Calculated properties

TiVO$_{4}$ in Pc, +1% uniaxial deformation along [001] by DFT-PBE => net magnetic moment 0.2 μB/atom